Compound, Symmetry, System, Method, Remark, Result, lab value
Cu2Ru3TaTi4, No. 160, -, PET-OMAD-S (machine-learned potential), -, formation energy from the elements -0.36 eV/atom, -
MgW4Ir5, P4/mmm, "(110) surface, 7.9 Å film", DFT (PBEsol), -, D(E) averaged from about 0.2 eV below to about 0.2 eV above E_F 0.897 states/eV per atom, -
SnGe11Si4, P1, "neutral Si vacancy (site 2 of 4), 32-atom cell", DFT (PBEsol), -, average outward relaxation of the first-neighbor shell around the defect -0.250 Å; displacement d_max of the most displaced host atom 0.377 Å, -
Ga2InP2Sb, No. 8, "neutral vacancy on the P sublattice (next to 2 Ga and 2 In), relative to the pure elements, supercell of 36 atoms", TM, doubtful: it includes the strain energy of another functional's geometry, ΔE_f 2.53 eV, -
BiHf4AsP2, No. 187, "(11-20) face, film thickness 9.3 Å", HISS, -, calculated VBM–CBM gap 0.00 eV, -
Ga4BP4Sb, No. 160, -, MACE-MPA-0 (machine-learned potential), -, bulk modulus B 75 GPa, -
PtNb8, No. 139, "(110) face, film thickness 13.7 Å", r2SCAN meta-GGA, -, specific surface energy 2.65 J/m^2, -
Mg6Ga2N, Fm-3m, "(111) surface, 14.9 Å film", MS-PBEl, doubtful: it includes the strain energy of another functional's geometry, specific surface energy 0.74 J/m^2, -
Cr2MnB4, No. 71, -, DFT (PBEsol), -, D(E) averaged from about 0.4 eV below to about 0.4 eV above E_F 0.653 states/eV per atom; spin polarization P close to the Fermi level 0.55 %; largest atomic spin magnetic moment 1.296 Bohr magnetons, -
PtLa2Si, No. 11, -, DFT (PBEsol), -, bulk modulus B 78 GPa, -
Zr2HfSe3Te3, No. 156, -, r2SCAN meta-GGA, -, D(E) averaged from about 0.4 eV below to about 0.4 eV above E_F 0.204 states/eV per atom, -
ordered Zn0.3Cd0.1Hg0.6S0.4Te0.6, No. 6, -, r2SCAN meta-GGA, -, average nearest-neighbor distance around Cd (CN = 4) 2.723 Å; average nearest-neighbor distance around Zn (CN = 4) 2.529 Å, -
SnNi2Sb, No. 59, "(001) face, film thickness 13.5 Å", DFT (PBEsol), -, work function Φ 4.42 eV, -
sphalerite (ZnS), -, "Co replacing Zn, x_Co = 12.5%", DD-r2SCANH, "doubtful: the step to a band edge, which was taken from another method's bands, may not hold here", calculated max. energy gap near E_F 3.564 eV; calculated energy gap between occupied and unoccupied states 3.564 eV, "undoped ZnS (zinc blende, F-43m): band gap = 3.68 eV (direct, bulk)"
SnGaCu2La, No. 129, "(100) face, film thickness 8.7 Å", HISS, -, D(E) averaged from about 0.2 eV below to about 0.2 eV above E_F 0.507 states/eV per atom, -
GaPdRuHf, No. 119, "(100) face, film thickness 4.2 Å", HSE06 hybrid DFT, -, calculated VBM–CBM gap 0.00 eV, -
Sc4Y3N7, No. 71, -, WC, -, calculated energy gap between occupied and unoccupied states 0.000 eV, -
GeS2, No. 43, "Fe replacing Ge (site 1 of 2), substituted fraction x = 1/12", DD-RSH-CAM, -, calculated max. energy gap near E_F 2.212 eV; calculated energy gap between occupied and unoccupied states 2.212 eV; net μ_spin per cell 4 Bohr magnetons; largest atomic spin magnetic moment 4.218 Bohr magnetons, undoped GeS2 (amorphous): optical gap = 3.15 eV
Lu2S2Te, No. 71, "(010) face, film thickness 5.2 Å", DFT (PBEsol), -, calculated E_g^dir 2.299 eV, -
BeNaAgSiSe4, I-4, -, G0W0+BSE, -, index of refraction at 589 nm (excitons included) 2.703, -
AgAu, No. 51, "(001) face, film thickness 15.0 Å", r2SCAN+rVV10+SOC, -, calculated VBM–CBM gap 0.00 eV, -
Ca2PoTe, No. 123, -, RPA@r2SCAN, -, mixing enthalpy with respect to Fm-3m CaPo and Fm-3m CaTe 3.245 meV atom⁻¹, -
NiRhY4, No. 15, "(110) face, film thickness 12.4 Å", HSEsol, -, calculated VBM–CBM gap 0.00 eV, -
Ga6Cd3ZnLi2Ba3, No. 5, -, r2SCAN+D4, doubtful: it includes the strain energy of another functional's geometry, formation energy from the elements -0.33 eV/atom, -
Zn3Zr, No. 194, "Nb replacing Zr, substituted fraction x = 1/6", EV93, -, D(E) averaged from about 0.4 eV below to about 0.4 eV above E_F 0.396 states/eV per atom, -
Ge2Si3C2, R3m, "As substituting for Ge (site 1 of 4), 1 in 12", r2SCAN meta-GGA, -, substitution energy -0.17 eV, -
SrZnGa, Imm2, "neutral Ar interstitial, 24-atom cell", HISS, -, D(E) averaged from about 0.4 eV below to about 0.4 eV above E_F 0.276 states/eV per atom, -
Ba4PbAt4, -, "(001) film, about 11 Å thick (on the ordered crystal's own axes), with Br for the outermost At", DFT (PBEsol), -, ionization energy 2.89 eV, -
RuLaBa2O6, No. 148, "In replacing Ru, substituted fraction x = 1/4", DFT (PBEsol), not the ground state, substitution energy 1.00 eV, -
AgSn2Bi, Cmcm, -, r2SCAN-L, -, D(E) averaged from about 0.2 eV below to about 0.2 eV above E_F 0.461 states/eV per atom, -
IrBiO4, -, "(001) film, about 7 Å thick (on the ordered crystal's own axes), with P for the outermost Bi", HSE06 hybrid DFT, -, ionization energy 7.68 eV, -
SnTa2Se4, No. 44, -, HISS, -, D(E) averaged from about 0.2 eV below to about 0.2 eV above E_F 0.295 states/eV per atom, -